Calculated properties

Crystal; Case; Theory; Remark; C 1s BE shift due to initial-state effects (ref. C bound to 2 O and C in AcOH vapour) [eV]
(101) face of alpha-cristobalite SiO2 carrying 4.9 hydroxyls per square nanometre as single silanols; "C atom (in C2H3Cl2HfO2; bonded to 2 O and C) of the adsorbed product of the step O-HfCl3* + AcOH → O-HfCl2(OAc)* + HCl (earlier: HfCl4 binds at O-H and loses Cl as HCl), coverage 0.61 per nm²"; r2SCAN ΔSCF on r2SCAN+rVV10 geometries; "not checked against measurements; the product may have lower forms"; 1.09